| Compound | Space group | Case | Functional | Remark | Result |
|---|---|---|---|---|---|
| potassium–niobium neutral-atom pair in isolation | - | lowest state found, E(AB) − E(A) − E(B) | scalar-relativistic r2SCAN | not checked against measurements | interaction energy (0.6 Å apart) 817.7 eV; interaction energy (0.7 Å apart) 503.4 eV; interaction energy (0.8 Å apart) 316.7 eV; interaction energy (0.9 Å apart) 198.6 eV; interaction energy (1 Å apart) 128.5 eV; interaction energy (1.1 Å apart) 85.45 eV |
| amorphous In-Ga-Zn oxide (In:Ga:Zn = 1:4:1) | - | O atom (bonded to 1 In and 2 Ga; 3.32 Å from the defect) at an O vacancy (charge +2; the missing O was bonded to 3 Ga; nearest metals Ga at 1.8 Å, Ga at 2.1 Å, Ga at 2.3 Å, In at 2.8 Å and Ga at 3.3 Å) | r²SCAN | not checked against measurements; a learned potential made the glass; includes a lasting rearrangement of the glass; without the cell's charged background, about 0.2 eV higher per unit of positive charge; with the core hole its sign may differ | initial-state O 1s binding-energy shift (relative to its element's mean in the defect-free film) -0.41 eV; initial-state O 1s binding-energy shift (relative to the same atom without the defect) 0.29 eV |
| Mn at the Σ27 (115)[1-10] symmetric tilt grain boundary in fcc Cu | - | replacing Cu, 1.0 solute atoms per nm² | GGA-PBEsol | may depend on the cell's size | magnetic moment of the Mn solute 3.71 μB |
| an O vacancy near the interface of amorphous HfO2 on monolayer MoS2 | - | 6.1 Å into the amorphous HfO2 from interface 1, total charge +1, reaction: H in the O vacancy → the vacancy + H on a nearby anion | r2SCAN+rVV10 + transition-state theory with a kT/h prefactor | one path at one site in one model; not checked against measurements | log10 of the zero-point-corrected forward rate per second (at 125 °C) -21.7; log10 of the zero-point-corrected forward rate per second (at 400 °C) -7.3 |
| amorphous phase of Si₄O₅N₂ | - | one N2 molecule, bottleneck in one glass model, ring made of 6 Si, 1 N and 5 O atoms, centred 1.98 Å from the nearest unperturbed host atom, closest guest–host contact N–O at 2.49 Å | rev-vdW-DF2 on r2SCAN+rVV10 geometries | not checked against measurements; a learned potential made the glass | barrier to permeation (highest point of the easiest path through the glass, relative to the free gas) 1.75 eV; barrier to diffusion (highest point of the easiest path through the glass, relative to the lowest site) 1.99 eV |
| AlF₂I adsorbed on IrAl(110) exposing both Al and Ir atoms | - | - | optB88-vdW//rev-vdW-DF2 | the same calculation in rev-vdW-DF2 missed its lab check; a pose with a barely broken bond is lower; some starts fell apart, so it may be short-lived | adsorption energy (negative if bound) -2.63 eV; formation energy (against Al(s), HF(g), HI(g) and H2(g)) -6.32 eV |
| a-Si₃N₄ slab terminated by NH₂ (4.3 nm⁻²) and NH (4.3 nm⁻²) | - | reaction Ru(chd)(CO)3 → RuC9H8O3(NH2)* (in which the surface's Si-N bond parts, with what it took from the surface in brackets; Ru(chd)(CO)3 = tricarbonyl(1,3-cyclohexadiene)ruthenium), supercell area 1.16 nm², p_gas = 10 Pa | transition-state theory on r2SCAN+rVV10 | this method missed its lab check on sticking probabilities; its edge-sharing tetrahedra may be unusually reactive; one patch of a glass that a learned potential made; the slab has a lower form; with estimated vibrations | log10 of the prefactor of the reaction from the adsorbed state in s⁻¹ (250 °C) 11.0; log10 of the rate constant of the reaction from the adsorbed state in s⁻¹ (250 °C) -5.7 |
| the reaction Ti(NH2)Cl3* → Ti(HCl)(NH)Cl2* on N/Ti-terminated TiN(100) | - | - | RPBE//rev-vdW-DF2 | this method puts whole depositions too far uphill | reaction energy (each species adsorbed separately) 2.34 eV |
| tantalum(IV) carbide | #225 | Si_C defect | r²SCAN | - | Bader charge of Si -1.06 e; magnetic moment of Si 0.0 μB; relaxation volume 11.2 Å³; shortest Si-Ta distance 2.41 Å |
| aluminium nitride | - | Sb_Al defect | r2SCAN with HSE06 band edges | - | highest stable charge 2 e; lowest stable charge -2 e |
| silicon(IV) oxide | #152 | trigonal α-quartz lattice, (112̄0)[0001] shear loading, other strains unconstrained | r²SCAN | the indices depend on the axes' setting, which may be turned 180° about c from the usual one | shortest Si-O distance (among the unstrained crystal's neighbours, at the highest stress) 1.6 Å; longest Si-O distance (among the unstrained crystal's neighbours, at the highest stress) 1.62 Å |
| 6.25 cat.% La + 6.25 cat.% Y co-doped tetragonal HfO₂ (P42/nmc) with compensating O vacancies on 3.12% of O sites | - | no applied stress, one SQS realization with cell contents Hf₂₈La₂Y₂O₆₂ | r2SCAN+rVV10 | the tetragonal cell is distorted, and is tetragonal only on average | effective coordination number of La 7.7; mean bond length of La 2.434 Å; effective coordination number of Hf 6.7; mean bond length of Hf 2.139 Å; effective coordination number of Y 7.6; mean bond length of Y 2.316 Å |
| Hf₀.₅Zr₀.₅O₂ in the polar orthorhombic Pca2_1 structure with W replacing 12.5% of the cations and 6.25% of the cation sites left empty for charge compensation | - | zero stress, single Zr₁₄Hf₁₂W₄O₆₄ SQS cell, homogeneous polarization switching with polar and spacer layers interchanged | r2SCAN+rVV10 | this method missed its lab check; the polar phase is strongly distorted; real films switch at far lower fields | intrinsic coercive field from the path's steepest slope (forward) 13.6 MV/cm; intrinsic coercive field from the path's steepest slope (backward) 4.1 MV/cm |
| InGaZnO4 | P2/m | N on O's site, Ga and Zn ordered in rows, charge 0, Cs symmetry, atom: the defect's N, with 2 Ga and 1 Zn as neighbours | PBEsol at r2SCAN's lattice | - | single-atom (Einstein) wavenumber (stiffest axis, with all other atoms held) 624 cm-1 |
| Si₀.₅Ge₀.₅(100)-(2×1) with its dimer atoms each bearing one Cl | - | etch step (*Ge)(*GeCl)(*Si)SiCl + H(g) → (*Ge)(*Si)SiHCl + *GeCl• (H• breaking the Si-Ge dimer bond, from the Si side), lateral cell area of 1.22 nm² | RPBE//r2SCAN+rVV10 | not checked against measurements; one random arrangement of the alloy | reaction energy (from the separated reactants to the product) -1.02 eV; reaction energy (from the separated reactants to the product, at the best site found) -1.27 eV |
| a-In–Ga–Zn–O with cation ratio In:Ga:Zn = 1:3:2 | - | O atom (neighbours Ga at 1.81 Å (which has 4 O), In at 2.11 Å (5 O), In at 2.34 Å (5 O); 2.06 Å from the defect) at an O vacancy (charge +2; the missing O was bonded to 1 In, 1 Ga and 1 Zn; nearest metals Zn at 1.7 Å, Ga at 2.0 Å, In at 2.3 Å, Ga at 2.6 Å and Ga at 2.8 Å) | LAK with a full core hole on r2SCAN geometries | such values missed their lab check; a learned potential made the glass | shift of the onset of the O K-edge absorption (relative to the same atom without the defect) 0.02 eV; shift of the centroid of the O K-edge absorption (relative to the same atom without the defect) -0.18 eV |
| alpha-aluminium oxide | #167 | Hf_Al defect, charge 0, 1 unpaired e⁻, defect conc. 1E20/cm³, temp. 300 K, BTE-RTA | r2SCAN + T-matrix and Boltzmann transport | this method missed its lab check; leaves out scattering by the defect's spin or reorientation; may not be converged in the phonon mesh | phonon frequency (below which 50% of the heat is carried) 5.6 THz; phonon mean free path (below which 50% of the heat is carried) 28 nm |
| one Al atom on free-standing monolayer 1T-PtS2 with two S vacancies, one in each face and as close as they can be | - | - | RPBE on r2SCAN+rVV10 geometries | not checked against measurements; the empty opening is metastable; leaving the opening costs more; a lower state that displaces an atom of the sheet isn't counted | barrier to pass through the sheet from its deepest site 1.49 eV |
| AlEt3 adsorbed on Ge(100)-(2×1), with one Cl on each dimer atom | - | coverage 0.78 per nm², reacted: split into AlC4H10Cl (with Cl from the surface, on Cl) and C2H5 (on Ge), 1 Al-C bond opened | RPBE-D3//r2SCAN+rVV10 | not checked against measurements; counts from the monomer, though the vapour can be largely dimers; other products may be lower | reactive adsorption energy from the gas (negative if exothermic) -1.78 eV |
| titanium monosilicide | #62 | fluorine trapped by the titanium vacancy, F neighboring 3 Ti and 3 Si, vacancy creation included, reference states: F₂(g) for added F, elemental titanium for removed Ti | RPBE on rescaled r2SCAN geometries | not checked against measurements | solution energy (without zero-point energy) 1.61 eV; solution energy (with zero-point energy from r2SCAN) 1.63 eV |
| Si dangling bond (backed by two Si and one Ge) with added H near the interface of HfO2/SiO2 on Si0.75Ge0.25(001) strained to Si | - | 0.5 Å deep in Si₀.₇₅Ge₀.₂₅, from interface 1 at its top (001) face bordering SiO₂ | HISS | one site in one model; a lower structure may be missing; the same calculation in HSE06 missed its lab check | passivation reaction energy (negative if exothermic) exchanging atoms with H2 molecules (Fermi level at mid-gap of Si0.75Ge0.25) -1.26 eV |
| heavily Bi-doped Si₃Ge (P-4m2) with 2.08% substitution on the Si sublattice (7.5×10²⁰ cm⁻³) | - | ordered alloy, periodic array of neutral dopants, site beside 2 Si and 2 Ge, at the undoped r2SCAN lattice, site symmetry mm2, no spin-orbit coupling | LAK on r2SCAN geometries | the same calculation in HSE06 missed its lab check; another form is close in energy, and other methods may prefer it; the sampled k-points may miss some valleys | Fermi level above the valence band edge 1.210 eV; optical effective mass of the electrons 0.465 m_e; unscreened plasma energy 1.49 eV |
| gaseous Mn(O2CH)2 | - | name: bis(formato)manganese | ωB97M-V//ωB97X-D3(BJ) | - | O 2p share of the orbital emptied by vertical ionization 64 %; Mn 3d share of the orbital emptied by vertical ionization 33 %; root-mean-square radius of the orbital emptied by vertical ionization 1.6 Å |
| RhCl(PF₃)₂* + H* → Rh(PF₃)₂* + HCl* over Rh(111) at an H precoverage of 12.7 per nm² | - | simulation cell of 1.57 nm² in the surface plane | harmonic transition-state theory on RPBE//rev-vdW-DF2 | may be too fast, as any rise to the separated fragments isn't counted | log10 of the forward rate constant in s⁻¹ (200 °C, per site at unit coverages) 4.6; log10 of the forward rate constant in s⁻¹ (300 °C, per site at unit coverages) 6.3; log10 of the forward rate constant in s⁻¹ (400 °C, per site at unit coverages) 7.4 |
| atomic O adsorbed on bare Ag(111) | - | coverage 0.87 per nm² | RPBE | the same calculation in r2SCAN+rVV10 missed its lab check | adsorption energy (negative if bound) -3.14 eV; adsorption energy (against half a free O2 molecule) -0.24 eV |
| the aqueous cleavage of the Si-N bond of Si(NH2)2F-NHSiH3 (a cluster model of silicon nitride) by water (helped by NH4⁺) | - | 3 further explicit waters, etchant at 1 mol/L, associative path | r2SCAN-D4/SMD//B3LYP-D4 | this method missed its lab check; the change with temperature is unreliable; ωB97M-V's Si-N barriers are far below those from measured etch rates | log10 of the Eyring rate per bond in s⁻¹ (80 °C, 1 mol/L of etchant) 5.4 |
| clean TiN(100) versus NH₂/NH-terminated amorphous Si₃N₄ (4.3 and 4.3 nm⁻², respectively) | - | initial uptake of (1-ethyl-1,4-cyclohexadiene)(ethylbenzene)ruthenium after the inhibitor trimethoxy(propyl)silane (100 Pa; a layer with a one-molecule gap in each cell wherever it stays), p_precursor = 10 Pa | transition-state theory on rev-vdW-DF2//r2SCAN+rVV10 (no better than guessing on published processes) | this method missed its lab check on sticking probabilities; first steps on ideal surfaces, not a film's selectivity; one patch of a glass that a learned potential made; the limits are for a further step that takes 1 s or no time; the slab has a lower form; this approach missed its lab check on selectivity | lower limit of log10 of the uptake rate on TiN(100) over that on Si3N4 (150 °C) 5.5; lower limit of log10 of the uptake rate on TiN(100) over that on Si3N4 (250 °C) 4.7; lower limit of log10 of the uptake rate on TiN(100) over that on Si3N4 (350 °C) 4.2; upper limit of log10 of the uptake rate on TiN(100) over that on Si3N4 (150 °C) 11.6; upper limit of log10 of the uptake rate on TiN(100) over that on Si3N4 (250 °C) 8.9; upper limit of log10 of the uptake rate on TiN(100) over that on Si3N4 (350 °C) 7.2 |
| amorphous In-Zn mixed oxide with a molar In-to-Zn ratio of 1:2 | - | O atom (neighbours Zn at 1.94 Å (which has 4 O), Zn at 1.94 Å (3 O), In at 2.28 Å (5 O), In at 2.35 Å (6 O); 2.55 Å from the defect) at an O vacancy (charge +1; the missing O was bonded to 4 Zn; nearest metals Zn at 1.9 Å, Zn at 1.9 Å, Zn at 2.0 Å, Zn at 2.4 Å and Zn at 3.4 Å) | HSE06 on r2SCAN geometries | not checked against measurements; a learned potential made the glass; it may ionize in a larger cell; this form is never the stable one in HSE06 | isotropic ¹⁷O hyperfine coupling -49.0 MHz; principal ¹⁷O hyperfine value (smallest in size) -39.9 MHz; principal ¹⁷O hyperfine value (middle in size) -40.1 MHz; principal ¹⁷O hyperfine value (largest in size) -67.0 MHz |
| ZrSi | Cmcm | interstitial C | RPBE + defect scattering theory | not checked against measurements | residual resistivity in the dilute limit (averaged over directions) 44.7 μΩ cm per at.% |
| Al(N(CH₃)₂)(acac)_ads → Al(N(CH₃)₂)_ads + acac_ads on an Al₃Sc(111) slab with a mixed Al/Sc surface layer | - | acac: acetylacetonate | rev-vdW-DF2 | this method puts whole depositions too far uphill | reaction energy (each species adsorbed separately) 0.45 eV |
| gas-phase reaction SiH3(OCH2CF3) → SiH3 + OCH2CF3 | - | - | PBE0-D3(BJ) | not checked against measurements | bond dissociation enthalpy at 298 K 435.2 kJ/mol; reaction entropy at 298 K and 1 bar 166 J/(mol K) |
| reaction TiH(N(CH3)2)2Cl* → Ti(N(CH3)2)2Cl* + H* on Al-terminated γ-TiAl(110) | - | - | harmonic transition-state theory on rev-vdW-DF2 | this method missed its lab check on barriers | log10 of the forward rate constant in s⁻¹ (200 °C) 10.4; log10 of the forward rate constant in s⁻¹ (300 °C) 10.9; log10 of the forward rate constant in s⁻¹ (400 °C) 11.2; log10 of the backward rate constant in s⁻¹ (300 °C, per site at unit coverages) 9.8 |